crystal	system	theory	remark	activation energy of the vacancy hop relative to Zr's own (barrier difference less binding) [eV]
Zn substituting for Zr in amorphous Zr<sub>41</sub>Si<sub>11</sub>N<sub>48</sub>	average over sites	RPBE on r2SCAN geometries	not checked against measurements; a learned potential made the glass; other atoms move most in some hops; some hops don't start from their lowest state; some hops differ from the host atom's; only 2 sites gave a value; sites were chosen for an easy hop of the host's atom	-1.56
Mg substituting for Zr in amorphous Ru<sub>50</sub>Zr<sub>50</sub>	average over sites	PBEsol on r2SCAN geometries	the same calculation in r2SCAN missed its lab check; a learned potential made the glass; only 1 site gave a value; sites were chosen for an easy hop of the host's atom	-0.10